Simulation summary

Conduction electrons in β-ruthenium tetraphosphide in P-1 was studied in HSE06 + spin-orbit coupling, where its highest power factor normalised by the relaxation time at 300 K with a Seebeck coefficient of magnitude no less than 100 microvolts per K equals 17 ×10¹⁰ W/(m K² s).

Tb<sub>2</sub>Cu(SO<sub>4</sub>)<sub>2</sub>(TeO<sub>3</sub>)<sub>2</sub> in P-1 was studied in r²SCAN, where its 1D u<sub>rms</sub>(Tb) at 298 K equals 0.078 Å, its 1D u<sub>rms</sub>(Cu) at 298 K equals 0.085 Å, its 1D u<sub>rms</sub>(Te) at 298 K equals 0.080 Å, its 1D u<sub>rms</sub>(S) at 298 K equals 0.081 Å and its 1D u<sub>rms</sub>(O) at 298 K equals 0.105 Å.